Computed values

When KNbO3 crystallized in a perovskite lattice ((001) film, 0% epitaxial strain, R3m structure) is calculated with DD-PBE0 on r2SCAN+rVV10 geometries (remark: not checked against measurements), the computed energy gap is 3.73 eV.
We ran r²SCAN on Cu substituting for Pb (Cu_Pb) in tetragonal PbTiO3 [P4mm] and found that its shortest Cu–O bond length, q = +1 is 1.83 Å, its off-centre displacement of the Cu atom at charge +1 is 1.41 Å, its shortest Cu–O bond length, q = 0 is 1.92 Å, its off-centre displacement of the Cu atom at charge 0 is 1.33 Å, its shortest Cu–O bond length, q = -1 is 2.04 Å and its off-centre displacement of the Cu atom at charge -1 is 1.50 Å.
We ran r2SCAN+rVV10 on layered hexagonal (held flat) AlN with In on 8.33% of the cation sites (clamped to the wurtzite phase's (0001) plane at +2% biaxial strain, one quasi-random Al44In4N48 cell) (remark: not checked against measurements) and found that its energy relative to the wurtzite film is 326.2 meV per formula unit.
We ran HSE06 on r2SCAN geometries on a Ga atom (bonded to 4 O; 2.84 Å from the defect) at interstitial H (charge -1; as a hydroxyl; nearest metals In at 2.6 Å, In at 2.6 Å, Zn at 2.7 Å, In at 2.8 Å and In at 2.8 Å) in amorphous In-Ga-Zn-O (In:Ga:Zn = 4:1:1) (remark: such values missed their lab check; a learned potential made the glass; metals trap two of the electrons, and in HSE06 such forms are almost never as stable as charge +1) and found that its C_Q(⁷¹Ga) is 10.9 MHz.
When the reaction Ti(CH3CH(CH3)O)4(NH3)* → Ti(CH3CH(CH3)OH)(CH3CH(CH3)O)3(NH2)* on N/Ti-terminated TiN(100) is calculated with optB88-vdW//rev-vdW-DF2 (remark: this method puts whole depositions too far uphill), the reaction energy relative to isolated adsorbed species, without coadsorbate interactions is 0.68 eV.
When the antiphase domain boundary on (110) in InP [F-43m] (after in-plane translation away from the ideal configuration, under 2% in-plane biaxial compression) is calculated with LDA on r2SCAN geometries (remark: not checked against measurements), the planar fault energy is 401 mJ/m².
When the reaction RhCp(CO)* → Rh(CO)* + (Cp)* on Rh(111) is calculated with RPBE//rev-vdW-DF2 (remark: DFT didn't follow the whole path), the Ea from the adsorbed reactant is 0.36 eV.
When the O atom (of those within 4 Å) whose 1s level changes most at an O vacancy holding one H (charge +1) in a-In2O3 is calculated with HSE06 ΔSCF on r2SCAN geometries (remark: not checked against measurements; a learned potential made the glass; without the cell's charged background, about 0.2 eV higher per unit of positive charge; some sites include a lasting rearrangement of the glass), the O 1s core-level shift (CLS) averaged over 12 sites and referenced to the mean O binding energy in the defect-free film is 0.05 eV, the O 1s core-level shift (CLS) from the mean O 1s BE of the defect-free film, minimum across 12 sites is -0.42 eV, the ΔBE(O 1s) relative to the O mean in the defect-free film (max of 12 sites) is 0.58 eV, the average O 1s chemical shift for oxygen bonded to 3 In (7 sites, relative to the mean oxygen binding energy in the defect-free film) is -0.09 eV and the average O 1s chemical shift for oxygen bonded to 4 In (5 sites, relative to the mean oxygen binding energy in the defect-free film) is 0.26 eV.